Sc2IrIn8 in P4/mmm
functional: DFT-r2SCAN
G-modulus: 27.5 GPa
E: 74 GPa

RbFeCuAs2 in I-4m2
functional: DFT-r2SCAN
G-modulus: 22 GPa
E: 54 GPa

CaMoO4 in Cmcm
functional: DFT-r2SCAN
G-modulus: 23 GPa
E: 59 GPa
measured: CaMoO4 (I41/a): Young's modulus = 103 GPa; CaMoO4 (powellite, I41/a): shear modulus = 39.9 GPa (single crystal, 298 K, isotropic average)

AgLuS2 in P2_1/c
functional: DFT-r2SCAN
G-modulus: 27 GPa
E: 71 GPa

Y2AuIn in P4/mmm
functional: DFT-PBE
G-modulus: 31 GPa
E: 81 GPa

IrSn2 in Fm-3m, treated as non-magnetic
functional: DFT-r2SCAN
G-modulus: 34 GPa
E: 95 GPa

LiGaH4 in Cc, treated as non-magnetic
functional: DFT-r2SCAN
G-modulus: 3 GPa
E: 7 GPa

pyrite-type SiP2 in Pa-3, treated as non-magnetic
functional: DFT-r2SCAN
G-modulus: 89 GPa
E: 214 GPa

UTa4N4 in I4/m
functional: DFT-r2SCAN
G-modulus: 102 GPa
E: 271 GPa

CsPbIO6 in P312
functional: r²SCAN+rVV10
G-modulus: 19 GPa
E: 51 GPa

Sc2Th2Sn2O3 in I4/mmm
functional: DFT-r2SCAN
G-modulus: 64 GPa
E: 161 GPa

MgCoGe in P4/nmm
functional: DFT-r2SCAN
G-modulus: 57.1 GPa
E: 145 GPa

T2-MgAl2C2 in P-3m1
functional: DFT-r2SCAN
G-modulus: 100.7 GPa
E: 245 GPa

BaEuSn2O6 in Cmmm
functional: DFT-r2SCAN
G-modulus: 90.7 GPa
E: 228 GPa

NaNbO3 in R3c
functional: DFT-r2SCAN
G-modulus: 53 GPa
E: 138 GPa

RbScF4 in P2_1/m
functional: r²SCAN+rVV10
G-modulus: 18.3 GPa
E: 45.8 GPa